First-principles data

Ge in Ti at 850 K by r²SCAN -> ΔG$_{seg}$ (bulk → GB) -0.304 eV, segregation energy at the most favourable site -0.241 eV, excess volume per solute atom -4.934 Å3
Fm-3m Ir(110) on P21/m PbTi3O7(100) by r²SCAN+rVV10 -> minimum interfacial distance 1.92 Å, dipole potential step across the interface 1.71 eV